First-principles data

According to LAK on r2SCAN geometries, an O atom (bonded to 3 In; 3.50 Å from the defect) at interstitial H (charge -1; as a hydroxyl; nearest metals Zn at 2.4 Å, Ga at 2.5 Å, In at 2.5 Å, In at 2.8 Å and Ga at 3.2 Å) in low-density a-InGaZnO₄ (ρ = 5.53 g/cm³) (remark: such values missed their lab check; a learned potential made the glass; metals trap two of the electrons, and in HSE06 such forms are almost never as stable as charge +1; includes a lasting rearrangement of the glass) has a nuclear quadrupole coupling constant C_Q of ¹⁷O of 4.69 MHz.